CH3CH2CH2CH3(ads) → CH3CH2CH2CH2(ads) + H(ads) on HfSi(210) (Si termination, b < c < a setting) by optB88-vdW//rev-vdW-DF2 (remark: not checked against measurements) → ΔE_r (each adsorbed species calculated separately) 0.58 eV
the gas-phase ligand exchange RuOF4 + Zn(C2H5)2 → RuO(C2H5)F3 + Zn(C2H5)F by PBE0-D3(BJ)//ωB97X-D3(BJ) (ωB97X-V for some structures) (remark: not checked against measurements; a lower saddle may exist) → enthalpy barrier at 298 K with respect to the free reactants on the singlet potential energy surface -15.1 kJ mol⁻¹
amorphous In-Ga-Zn-O (In:Ga:Zn = 3:1:1), O atom (bonded to 3 In and 1 Ga; 3.08 Å from the defect) at an O vacancy holding one H (charge -1; as H on metal; the missing O was bonded to 4 In; nearest metals In at 2.2 Å, In at 2.3 Å, In at 2.5 Å, In at 2.6 Å and Ga at 3.5 Å) by LAK on r2SCAN geometries (remark: such values missed their lab check; a learned potential made the glass; it may ionize in a larger cell; metals trap two of the electrons, and in HSE06 such forms are almost never as stable as charge +1) → ¹⁷O QCC (C_Q) -1.64 MHz
elementary step Si2H6* → 2 SiH3* on a Mo3Si(110) slab with Si termination and 3.0 CO/nm² precoverage, 1.35 nm² cell by harmonic transition-state theory on r2SCAN+rVV10//rev-vdW-DF2 (remark: the same calculation in rev-vdW-DF2 missed its lab check on clean surfaces' barriers) → log10 of the site-normalized backward rate constant in s⁻¹ at unit coverages, 300 °C 3.6, log10 of the reactive sticking coefficient at 300 °C, neglecting site blocking by the layer 0.0
AlSb [No. 216], in shear on (111) along [-1-12], other stresses relaxed by DFT-r2SCAN → small-strain shear modulus 26.9 GPa
uncovered (111) face of nickel, N atom (in H3N2; bonded to 2 H and N, and to Ni of the surface) of the adsorbed product of the step N2H4 → NHNH2* + H* (N2H4 dissociates at a bond to H), coverage 1.20 per nm² by RPBE ΔSCF on r2SCAN+rVV10 geometries (remark: the product may have lower forms) → BE(N 1s) relative to the Fermi edge with single-line experimental calibration 400.32 eV
P at the Ru(0001)/N-terminated wurtzite AlN(000-1) coincidence interface, substituting on the most open Ru site, one solute atom per 0.76 nm², matched at 4:3 surface cells, rotated by 30°, AlN strained by 0.5% and 0.5% by DFT-r2SCAN (remark: not checked against measurements; an idealized interface, with no sites tried inside the AlN) → impurity segregation energy with respect to the substitutional position in bulk Ru (negative = attractive) -1.78 eV
the gas-phase protolysis TaBr5 + HN(CH3)2 → Ta(N(CH3)2)Br4 + HBr by transition-state theory with Eckart tunneling on r2SCAN-D4//ωB97X-D3(BJ) (remark: the same calculation in ωB97M-V missed its lab check on rates; part of the path wasn't followed, so the barrier may be higher) → common logarithm of the high-pressure limiting rate coefficient in cm³ molecule⁻¹ s⁻¹ at 100 °C -19.4, common logarithm of the high-pressure limiting rate coefficient in cm³ molecule⁻¹ s⁻¹ at 200 °C -18.6, common logarithm of the high-pressure limiting rate coefficient in cm³ molecule⁻¹ s⁻¹ at 300 °C -18.0, common logarithm of the high-pressure limiting rate coefficient in cm³ molecule⁻¹ s⁻¹ at 400 °C -17.6